* Pb(SO4)F2 (space group P21/c): r2SCAN+rVV10 magnetic moment 0.0 Bohr magnetons per atom
* NaCl-type ScSe: r²SCAN average surface energy of the equilibrium crystal shape 0.44 J/m^2, fractional area of the dominant set of symmetry-equivalent faces on the Wulff polyhedron 100 %, Wulff shape flatness 1, elongation of the equilibrium crystal shape 1, E_f of a 5 nm nanoparticle -1.718 eV per atom
* Ti7TaN8 (space group Fm-3m): r²SCAN magnetic moment 0.0 Bohr magnetons per atom
* La2MgSiN4 (space group P21/m): r2SCAN+rVV10 atomic volume 14 Å³ per atom